DFT results

Formula  Space group  System  Functional  Remark  Result
Cu2O (cuprous oxide)  Pn-3m  Cl–Cl complex (ClO–ClO), charge -2, atom: Cl with 4 Cu at 2.17 to 2.54 Å and 1 O at 2.77 Å, part of the defect  PBEsol ΔSCF on r2SCAN geometries  such values missed their lab check, which had only other elements  Cl 2p core-level shift with respect to Cl_O in the +1 charge state -3.92 eV
zinc-blende ZnS  F-43m  Cl on S's site next to Na on Zn's site, charge 0, atom: Cl with 3 Zn at 2.50 Å and 1 Na at 2.55 Å, part of the defect  PBEsol ΔSCF on r2SCAN geometries  such values missed their lab check, which had only other elements  Cl 2p core-level shift with respect to Cl_S in the +1 charge state -0.38 eV
monoclinic zirconia  P2_1/c  Mg–Cl complex (MgZr–ClO), charge +3, on the O site with 3 Zr at 2.05 to 2.16 Å, atom: Cl with 2 O at 1.64 to 1.65 Å, 1 Mg at 2.44 Å and 4 Zr at 2.82 to 3.16 Å, part of the defect  PBEsol ΔSCF on r2SCAN geometries  such values missed their lab check, which had only other elements  Cl 2p core-level shift with respect to Cl_O in the +1 charge state 4.18 eV